Computed values

Formula, Symmetry, Theory, Remark, Energy of formation [eV/atom]
Pb₄HgSnTe₆, "P3̄m1, no. 164", PBEsol, doubtful: it includes the strain energy of another functional's geometry, -0.28